Simulation summary

- α-SrCN2 (space group Pnma), (100) surface: the study of adsorption in HSE06+D4 (starting from r2SCAN's structures) ΔE_ads of H (HSE06-D4) 1.45 eV